First-principles data

Calculations on one Co adatom on the Au(111) surface biaxially compressed by 3% with r²SCAN+rVV10 yield a closest Au separation at the diffusion saddle point (lowest-barrier hop) of 2.48 angstrom, a transition-state height above the clean surface's topmost atom, for the lowest-barrier hop of 1.80 angstrom, a Bader charge at the saddle point of the lowest-barrier hop of 0.53 e and a magnitude of the adatom's Hirshfeld magnetic moment (spin only) at the easiest hop's transition state of 2.20 μ_B.